Calculated properties

Crystal  System  Functional  Remark  d(Ir–O) [Å]  Smallest bonded Ir–Ir distance [Å]  Maximum Ir–Ir bond length [Å]  Ir–N(ads) bond length [Å]
0.25 ML O(fcc)/Ir(111)-(2×2)  surface Ir atom (bonded to O and 9 Ir, and to N of the adsorbate; 1.1 Å below the adsorbate-free surface's top heavy atom) beside intact adsorbed aniline, surface concentration Γ = 0.98 nm⁻²  r²SCAN+rVV10  a bond of the surface opens  2.09  2.65  2.92  2.14